With r2SCAN+U, we obtain for NiCs4O5 in P-1, no. 2 a formation energy from the elements of -1.21 eV per atom.
With r2SCAN, we obtain for half-Heusler ScPdSb in F-43m a mass density of 7.11 g cm⁻³ and a cohesive energy per atom of 4.70 eV per atom.
Calculations on CsLaTe2Cl in P-3m1 with r2SCAN+rVV10 yield a mass density of 4.39 g cm⁻³, an energy relative to the most stable decomposition products of 346 meV atom⁻¹ and a cohesive energy per atom of 3.84 eV per atom.
Calculations on BeNi2BaGe in Cmcm, no. 63 (no spin) with r2SCAN+rVV10 yield an average volume per atom of 21.0 Å3/atom.
With r2SCAN+rVV10, we obtain for Rb2Fr2OBr2 in Pbam, no. 55 a net spin moment of 0.00 μ_B/atom.
Calculations on ThCr2Si2-type Cu2BaS2 with r2SCAN yield a clamped-ion permittivity ε_∞ computed with the r2SCAN functional of 8.36.
Calculations on LiRuZnSn in F-43m with r2SCAN yield an average volume per atom of 15.1 Å3/atom.
With r2SCAN+rVV10, we obtain for Ga2MnSb2 in Ibam, no. 72 a mass density of 6.99 g cm⁻³, an energy relative to the most stable decomposition products of 95 meV atom⁻¹, a cohesive energy per atom of 3.15 eV per atom and a total DOS at the Fermi energy of 0.18 per eV per atom.
With r2SCAN+U, we obtain for TcNiO3 in P-1, no. 2 a calculated direct gap E_g^dir of 1.66 eV.
Calculations on LuCoGeSi in Cmcm with r2SCAN yield a net spin moment of 0.00 μ_B/atom.
Calculations on Ru2Co2BaB4 in P-4, no. 81 with PBE yield an average volume per atom of 12.2 Å3/atom.
With r2SCAN, we obtain for PbHf3 in Pm-3m, no. 221 an incompressibility of 112 GPa.
Calculations on GaInZnS4 in P63mc, no. 186 with r2SCAN+rVV10 yield a mass density of 4.22 g cm⁻³, an energy relative to the most stable decomposition products of 84 meV atom⁻¹ and a cohesive energy per atom of 3.59 eV per atom.
With r2SCAN+rVV10, we obtain for AuPrSb2 in P4/nmm, no. 129 a mass density of 9.46 g cm⁻³, an energy relative to the most stable decomposition products of 35 meV atom⁻¹ and a total DOS at the Fermi energy of 0.26 per eV per atom.
Calculations on LaFePt in Pnma with a learned potential, on a structure that the potential relaxed and DFT didn't yield a V_MLIP (MLIP-relaxed geometry, not DFT-relaxed) of 20.67 Å3/atom, a MLIP formation energy (MLIP-relaxed structure, no DFT relaxation) of -0.473 eV per atom and a ΔE_MLIP vs. competing phases (MLIP-relaxed, not DFT-relaxed) of 276 meV atom⁻¹.
With r2SCAN, we obtain for KNaBe2P2 in P21/m a mass density of 1.83 g cm⁻³, an energy relative to the most stable decomposition products of 63 meV atom⁻¹ and a cohesive energy per atom of 3.24 eV per atom.
Calculations on Sr2Br3 in P63mc, no. 186 with DD-r2SCANH with spin-orbit coupling yield a calculated band gap E_g of 1.85 eV.
With r2SCAN, we obtain for Ga2BO3F3 in R32, no. 155 a net spin moment of 0.00 μ_B/atom.
With r2SCAN+rVV10, we obtain for HfRaF6 in R-3m, no. 166 a calculated band gap E_g of 7.73 eV.
Calculations on Ce2GdTh5 in I4mm with r2SCAN yield an average volume per atom of 31.6 Å3/atom.
Calculations on SnFeCs2F6 in Immm, no. 71 with r2SCAN+U yield a mass density of 5.07 g cm⁻³ and an energy relative to the most stable decomposition products of 65 meV atom⁻¹.
Calculations on Ni3V2Si in R-3m, no. 166 (compare: mixture) with PBEsol yield a volume calculated with the PBEsol functional of 11.45 Å3/atom, an E_f (PBEsol) of -0.410 eV per atom and a largest magnetic moment on any atom in GGA-PBEsol of 0.77 μB.
With r2SCAN+rVV10, we obtain for PdBiO2Cl in I4mm, no. 107 a formation energy from the elements of -0.95 eV per atom.
With r2SCAN, we obtain for Be3PdB in P213, no. 198 a formation energy from the elements of 0.04 eV per atom.
With PBE, we obtain for ReCrEuB6 in Imm2, no. 44 a shear modulus of 166 GPa and a tensile modulus of 402 GPa.
Calculations on sodium nickel dioxide in Pmmn, no. 59 with r2SCAN+U yield a calculated band gap E_g of 1.06 eV.
With r2SCAN, we obtain for Li2O5 in Pmn21, no. 31 a formation energy from the elements of -0.77 eV per atom.
Calculations on Hf2LuRbO6 in Pmc21, no. 26 with r2SCAN yield an average volume per atom of 13.2 Å3/atom.
With r2SCAN+U, we obtain for KCuVF7 in C2/c a maximum altermagnetic spin splitting of 0.32 eV, an average AM spin splitting of 0.076 eV and a stabilization energy of the best altermagnetic state over the best non-altermagnetic state of 4.8 meV per magnetic atom.
With HSE06, we obtain for β-titanous chloride in P63/mcm, no. 193 a calculated direct gap E_g^dir of 2.47 eV.
With r2SCAN+rVV10, we obtain for CrCaCl6 in R3, no. 146 a highest magnetic moment on any atom of 2.07 μB, a spontaneous magnetization of 0.12 T, a modulus of the electron spin polarization P(E_F) of 100 % and a min(E_non-FM) − E_FM of 8 meV per magnetic atom.
With r2SCAN, we obtain for Co5O8 in F-43m, no. 216 a formation energy from the elements of -1.22 eV per atom.